Computed values

Crystal  Space group  Case  Method  Remark  Surface energy γ [J/m²]
monoclinic Ag₂Cu₃Al (001) surface  P2/m, no. 10  thickness t = 13.1 Å  DFT (PBEsol)  -  1.3
tetragonal Ta₅Pd (110) surface  P4/mmm, no. 123  thickness t = 4.6 Å  r2SCAN meta-GGA  -  2.5
cubic ScCo (110) surface  Pm-3m, no. 221  thickness t = 10.9 Å  r2SCAN+rVV10  -  2.1
tetragonal perovskite cesium strontium chloride (100) surface  -  thickness t = 11.6 Å  BLYP  -  0.2
TiIrPt  P63/mmc  (11-20) surface, 8.7 Å film  DFT (PBEsol)  -  2.2
BaPdS2  Cmcm  (110) surface, 11.3 Å film  HSEsol  doubtful: it includes the strain energy of another functional's geometry  0.4
orthorhombic rhodium monoarsenide (RhAs)  Pnma, no. 62  (100) facet, thickness t = 8.4 Å  HSE06 hybrid DFT  doubtful: it includes the strain energy of another functional's geometry  1.7
LiLaAg2P2  P-3m1  (10-10) surface, 14.8 Å film  DFT (PBEsol)  -  1.3
W5Mo4  I4/mmm  (110) surface, 13.3 Å film  HSE06 hybrid DFT  doubtful: it includes the strain energy of another functional's geometry  3.5
tetragonal FrCdP (100) surface  P4/nmm, no. 129  thickness t = 20.2 Å  DFT (PBEsol)  -  0.4
SrScAs  I4/mmm  (100) surface, 8.7 Å film  DFT (PBEsol)  -  0.9
hexagonal ScAgSn (11-20) surface  P-6m2, no. 187  thickness t = 4.7 Å  vdW-DF  doubtful: it includes the strain energy of another functional's geometry  0.9
Pd8GaGe2  Immm  (001) surface, 17.4 Å film  r2SCAN+SOC  doubtful: it includes the strain energy of another functional's geometry  1.4
tetragonal Sr₂NiO₃Cl (100) surface  P4/nmm, no. 129  thickness t = 7.6 Å  r2SCAN meta-GGA  -  0.9
tetragonal CaMnRhP₂ (100) surface  I-4m2, no. 119  thickness t = 3.9 Å  HSE06 hybrid DFT  doubtful: it includes the strain energy of another functional's geometry  0.5
Ti4TaFe5  P4/mmm  (110) surface, 8.3 Å film  EAM (force field)  -  1.9